Q: What does rVV10 give for a sheet of GeBiInTe4 [R3m] (2 layers) (remark: doubtful)?
A: The ionization potential is 4.90 eV.

Q: What does RPBE give for I substituting for Te in trigonal Te [P3121] (1 in 27) (remark: doubtful: it includes the strain energy of another functional's geometry)?
A: The substitution energy is 0.28 eV.

Q: What does vdW-DF-cx give for a hexagonal NiPt(11-20) slab [P-6m2] (9.5 Å thick film) (remark: doubtful: it includes the strain energy of another functional's geometry)?
A: The surface energy σ is 2.53 J/m².

Task: estimate the r²SCAN+D3(BJ) result for an atomically thin sheet of orthorhombic NbWS<sub>4</sub> [Pmma] (N = 2 layers).
Answer: ⟨d<sub>NN</sub>⟩ 2.417 Å, thickness between the outermost atoms 9.247 Å and average interlayer distance d 6.120 Å